Calculated properties

r2SCAN+rVV10 run on Er5Bi2 (Cmcm), (010) slab finished: surface energy = 0.88 J/m2
HSE06 run on RbLiZn2O3 (P4_2/mnm) finished: theoretical band gap = 3.65 eV